Calculated properties

Formula  Symmetry  System  Theory  Distance from the Sn defect atom to the nearest Si site of the perfect lattice [Å]
CoSi2  #225  Sn on Si's site near Si on Co's site  r²SCAN  0.04